Calculated properties

| Compound | Space group | System | Functional | Remark | Result |
|---|---|---|---|---|---|
| K2SnBr6 | P21/c | -0.5% biaxial strain in the (001) plane | DFT-PBEsol | doubtful | directionally averaged hole effective mass (harmonic mean) 3.042 m₀ |
| Cd4P6ICl | No. 5 | - | DFT-r2SCAN | - | directionally averaged hole effective mass (harmonic mean) 0.530 m₀ |
| ZrSiO4 | No. 5 | - | DFT-PBE | doubtful | directionally averaged hole effective mass (harmonic mean) 2.288 m₀ |
| Li6SbBi | No. 166 | +1% (0001) biaxial strain | DFT-PBEsol | - | directionally averaged hole effective mass (harmonic mean) 0.219 m₀; E_strain 0.740 meV atom⁻¹; average in-plane stress (σ_xx + σ_yy)/2 (tensile > 0) 0.910 GPa |
| T1-phase NaNbO3 | No. 63 | - | DFT-PBEsol | doubtful | directionally averaged hole effective mass (harmonic mean) 1.806 m₀ |
| AgTlTe | No. 62 | - | DFT-PBEsol | doubtful | directionally averaged hole effective mass (harmonic mean) 0.488 m₀ |
| ordered Ge0.25Si0.75O2 | No. 47 | - | GLLB-SC | - | directionally averaged hole effective mass (harmonic mean) 1.494 m₀ |
| SrCaTi2O6 | No. 121 | +1.6% (001) biaxial strain | DFT (LDA) | doubtful | directionally averaged hole effective mass (harmonic mean) 1.827 m₀ |
| Sr2HfSnO6 | P4/mmm | at 6 GPa | DFT-r2SCAN | doubtful | directionally averaged hole effective mass (harmonic mean) 1.293 m₀ |
| Cs2Pb2Cl3Br3 | No. 25 | - | DFT-PBEsol | - | directionally averaged hole effective mass (harmonic mean) 0.172 m₀ |
| matlockite (PbFCl) | No. 129 | at p = 4 GPa | DFT-PBEsol | - | directionally averaged hole effective mass (harmonic mean) 0.854 m₀ |
| ordered W0.5Mo0.5Te2 | No. 12 | +1.5% strain applied along the [010] axis | rev-vdW-DF2 | doubtful | directionally averaged hole effective mass (harmonic mean) 1.419 m₀ |
| Sn2Pt2S7Se | No. 8 | +1.5% strain applied along the [100] axis | optB88-vdW | - | directionally averaged hole effective mass (harmonic mean) 1.034 m₀ |
| BiSbSe3 | - | two-dimensional crystal | optB86b-vdW | - | directionally averaged hole effective mass (harmonic mean) 0.876 m₀ |
| BaCaTi2O6 | Pm | - | DFT (LDA) | - | directionally averaged hole effective mass (harmonic mean) 1.175 m₀ |
| TlGaAlP3 | No. 44 | with the lattice vectors of InGaAlP3 | DFT-PBEsol | - | directionally averaged hole effective mass (harmonic mean) 0.183 m₀ |
| GaTe | - | two-dimensional crystal, with the lattice vectors of GaSe | PW91 | doubtful | directionally averaged hole effective mass (harmonic mean) 0.171 m₀ |
| Cu3TaAs2I2 | No. 35 | -0.75% (010) biaxial strain | DFT-r2SCAN | - | directionally averaged hole effective mass (harmonic mean) 0.435 m₀ |
| Ga2AlAs3 | Cm | -1.5% uniaxial strain along [100], other dimensions held | PW91 | - | directionally averaged hole effective mass (harmonic mean) 0.106 m₀ |
| fluorite CdF2 | - | with the lattice vectors of CaF2 | DFT-PBE | - | directionally averaged hole effective mass (harmonic mean) 2.746 m₀ |
| Pb2ZrTiO6 | R3m | - | WC | - | directionally averaged hole effective mass (harmonic mean) 0.543 m₀ |
| Ga2SeS | P3m1 | - | PBE+D3(BJ) | - | directionally averaged hole effective mass (harmonic mean) 0.294 m₀ |
| rhombohedral LiNbO3 | No. 161 | - | DFT-r2SCAN | - | directionally averaged hole effective mass (harmonic mean) 1.936 m₀ |
| Mg2Cd2Te3Se | C2 | -1.5% biaxial strain in the (001) plane | DFT-PBEsol | - | directionally averaged hole effective mass (harmonic mean) 0.281 m₀; E_strain 2.388 meV atom⁻¹; average in-plane stress (σ_xx + σ_yy)/2 (tensile > 0) -0.754 GPa |